Calculated properties

At the LAK on r²SCAN geometries level, an O atom (bonded to 3 In and 1 Zn; 3.06 Å from the defect) at interstitial H (charge -1; as H on metal; nearest metals In at 1.8 Å, In at 1.9 Å, In at 3.0 Å, In at 3.5 Å and Zn at 3.6 Å) in non-crystalline In-Zn oxide of metal composition In:Zn = 5:1 (remark: such values missed their lab check; a learned potential made the glass; usually not the lowest form at this charge) shows a C_Q (e²qQ/h) of ¹⁷O of 1.60 MHz. At the DD-r²SCAN level, a complex of Al-site Zn and O-site C in α-Al2O3 (in its lowest form at each charge) (remark: not checked against measurements) shows a lowest eigenvalue of the elastic dipole tensor in charge state +1, with the Fermi level at the VBM (positive for lattice expansion) of 5.6 eV, an intermediate principal double-force moment of the defect (elastic dipole, positive = expansive), charge +1, Fermi level at the top of the valence band of 14.3 eV and a largest principal value of the elastic dipole tensor in charge state +1 with the Fermi level at the VBM (positive for lattice expansion) of 24.9 eV. According to DFT-HSE06, a complex of a Li interstitial and Si-site Al in low quartz (SiO2) (charge -1, spin 1/2, about C1 symmetry, nucleus: Si with 4 O at 1.63 to 1.70 Å and 1 Li at 2.62 Å, 2.65 Å from the atom with the most spin) (remark: this charge is never the stable one; the isotropic part lacks core polarization) has an isotropic ²⁹Si hyperfine parameter A_iso of -99.3 MHz and an axial component b of the ²⁹Si hyperfine tensor (A∥ = a + 2b) of -13.0 MHz. At the RPBE//rev-vdW-DF2 level, the step SiF3CH3* → CH3* + SiF3* on the (131) surface of C54-TiSi2 (a < b < c) with Si/Ti termination (remark: not checked against measurements) shows a reaction energy at infinite separation of the adsorbed species of 0.03 eV. At the rev-vdW-DF2 with HSE06 band edges level, Li-site Pd in ferroelectric LiNbO3 (with the pure elements as reservoirs) (remark: not checked against measurements) shows an energy of defect formation with the Fermi level at the gap centre of 4.17 eV and a most stable charge state with the Fermi level at midgap of 3 e. According to PBEsol at r²SCAN's lattice, a complex of a native N interstitial and Ga-site B in GaN (charge +1, Cs symmetry, local vibrational mode: the highest of 8, mainly a stretch of N-N) has a harmonic frequency of 1460 cm-1. According to a mean-field microkinetic model on rev-vdW-DF2 (worse than guessing on published processes), thermal atomic layer deposition of ScSi on ScSi(010) (Sc/Si-terminated, axes c < a < b), doses ScI3, Si2Cl6, H2 in sequence (doses: 10 Pa for 2 s then 100 Pa for 10 s then 100 Pa for 10 s, with 5 s purges) (remark: this model missed its lab check; the model has no silicide that is richer in Si; some by-products' volatility is assumed; no growth of ScSi; that may be false, as this functional puts deposition too far uphill; growth may be false, as a reactant would probably just condense) has a net GPC (Sc, 300 °C) of 0.00 atoms/nm². At the DFT-HSE06 level, a complex of a H interstitial and a H interstitial in α-quartz GeO2 (charge +1, spin 1/2, about C1 symmetry, nucleus: Ge with 4 O at 1.73 to 1.74 Å, 3.3 Å from the atom with the most spin) (remark: this charge is never the stable one) shows a germanium-73 quadrupole coupling constant (QCC) of 9.90 MHz, an asymmetry parameter η of 0.58, a local spin population from Voronoi analysis of 0.015 electrons, a spin-up minus spin-down s occupation in the atom's PAW sphere of 0.009 electrons, a p contribution to the site's PAW-sphere spin magnetisation of 0.009 electrons and an integrated d spin density inside the atomic PAW sphere of 0.001 electrons. According to DFT-r2SCAN, an O atom (bonded to 2 In and 2 Zn; 2.90 Å from the defect) at two interstitial H from a split H2 (charge 0; as one H on metal and a hydroxyl; the metals nearest to either H are Zn at 1.7 Å, Zn at 1.8 Å, Zn at 2.2 Å, In at 2.6 Å and In at 2.8 Å) in amorphous InGaZnO_x (In/Ga/Zn molar ratio 2/1/3) (remark: not checked against measurements; a learned potential made the glass; with the core hole its sign may differ) has an initial-state contribution to the O 1s binding energy shift from the average over O atoms in the defect-free film of -0.33 eV and a change in the atom's initial-state O 1s binding energy on introducing the defect of -0.03 eV. According to PBEsol ΔSCF on r²SCAN+rVV10 geometries, a Cl atom (bonded to Hf, and to Mo of the surface) of intact adsorbed HfCp2Cl2 on 0.5 ML O(3-fold hollow)/Mo(110)-(2×1) (coverage 0.89 per nm²) (remark: not checked against measurements) has a core-level Cl 2p3/2 binding-energy shift (relative to Cl bonded to Hf in gaseous HfCp2Cl2, after adding the adsorbate-free surface's work function) of -0.29 eV. According to DFT-r2SCAN, a Si dangling bond back-bonded to three Si atoms near the HfO2/Si(001) interface (0.6 Å into the Si from interface 1, the upper (001) face of Si against HfO2, total charge 0, reaction: Si-H + HF → Si-F + H2) (remark: one path at one site in one model; not checked against measurements) has an initial-state energy relative to the isolated neutral passivated site and gas-phase HF of 0.02 eV, a transition-state energy relative to the isolated neutral passivated site and gas-phase HF of 1.24 eV, an E_final − [E(isolated neutral passivated site) + E(HF, gas)] of -0.40 eV and a reaction energy for infinitely separated reactants and products of -0.83 eV. According to DFT-r2SCAN, P on Ge's site near the interface of GeO2 on Ge(001) (3.6 Å into the Ge from interface 1) (remark: one site in one model; one charge is only metastable; the same calculation in HSE06 missed its lab check) has a defect level (+1/0) above E_V of germanium of 0.35 eV, a defect level (+1/-1) above E_V of germanium of 0.31 eV and a defect level (0/-1) above E_V of germanium of 0.27 eV. According to RPBE//r²SCAN+rVV10, the reaction 1/2 Br2(g) → Br(surface) on initially bare Si-Co-Si-trilayer-terminated CoSi2(111) after adsorption of 0.9 Br per nm² (1.10 nm² cell) (remark: not checked against measurements) has an average reaction energy from zero to this coverage of -1.23 eV. According to rev-vdW-DF2, the surface reaction BH3* → BH2* + H* over Rh(111) in the presence of 1.9 adsorbed acac groups per nm² (1.57 nm² cell, acac: acetylacetonate) (remark: this method missed its lab check on clean surfaces' barriers) has an activation energy (E_a) relative to the adsorbed reactant state of 0.09 eV and a reverse reaction barrier with respect to separately adsorbed products of 0.18 eV. According to r²SCAN+rVV10//rev-vdW-DF2, the reaction Hf(CH3)2Cp2* → Hf(CH3)Cp2* + CH3* on Si-terminated HfSi(210) (axes b < c < a) (remark: this method puts whole depositions too far uphill) has a reaction energy at infinite separation of the adsorbed species of -0.27 eV. At the DFT-r2SCAN level, an O atom (bonded to 3 In; 3.07 Å from the defect) at an O vacancy (charge +2; the missing O was bonded to 3 In and 1 Zn; nearest metals Zn at 2.1 Å, In at 2.4 Å, In at 2.5 Å, In at 3.0 Å and Zn at 3.7 Å) in non-crystalline In-Zn oxide of metal composition In:Zn = 2:1 (remark: not checked against measurements; a learned potential made the glass; includes a lasting rearrangement of the glass; without the cell's charged background, about 0.2 eV higher per unit of positive charge; with the core hole its sign may differ) shows an initial-state contribution to the O 1s binding energy shift from the average over O atoms in the defect-free film of -0.04 eV and a change in the atom's initial-state O 1s binding energy on introducing the defect of 0.35 eV.